First-principles data

wurtzite AlN (P63mc), osmium-on-aluminum substitution (Os_{Al}), charge 0, spin 1/2, about Cs symmetry, nucleus: Os with 4 N at 2.00 to 2.14 Å, part of the defect and with the most spin by HSE06 (remark: transition-metal guests' couplings missed their lab check; much of the isotropic part may be the PAW potential's error; the PAW potential made test molecules' isotropic parts too large; the orbital term is left out, and may be large; the isotropic part lacks core polarization; in a test radical the isotropic part was over 25% off the all-electron value) -> smallest-magnitude principal Os-189 HFCC 16.2 MHz, principal ¹⁸⁹Os hyperfine coupling constant (second largest in magnitude) -158 MHz, largest-magnitude principal value of A(¹⁸⁹Os) -305 MHz
amorphous In-Ga oxide (In:Ga = 1:5), O atom (bonded to 3 Ga at 1.88 to 1.93 Å), defect-free, quenched sample 5 by HSE06 on r2SCAN geometries (remark: such values missed their lab check; a learned potential made the glass) -> oxygen-17 quadrupolar coupling C_Q 6.96 MHz
Nb3Al (Pm-3n), free-standing 1.24 nm thick (100) film, 9 atomic layers, both faces Al/Nb-terminated, 300 K, current along the more conductive in-plane <100> axis by r2SCAN (remark: not checked against measurements; magnetic here, unlike the bulk, perhaps spuriously; functionals differ widely on its moments) -> ballistic conductance per unit width 7.97 G₀/nm, Sharvin conductance per unit area 0.499 ×10¹⁵ S/m², conductance per unit cross section relative to bulk in the ballistic limit 0.518, relative conductivity σ/σ_bulk (constant-τ approximation, same τ for both) 0.468, ratio of majority-spin to total ballistic conductance 55 %
t-phase ZrO2 (P42/nmc) with 12.5% Y (cation-site basis) and 3.12% compensating O vacancies (O-site basis), ε_xx = ε_yy = +2% referred to the polar phase's (001) plane, this phase's own lowest-energy orientation, one SQS realization, Zr28Y4O62 by HSE06 on r2SCAN+rVV10 geometries (remark: the same calculation in r2SCAN+rVV10 missed its lab check; a more distorted form of the stress-free polar phase is lower; the tetragonal cell is distorted, and is tetragonal only on average) -> energy difference from the polar Pca2_1 film, E − E_film(Pca2_1) -18.4 meV per formula unit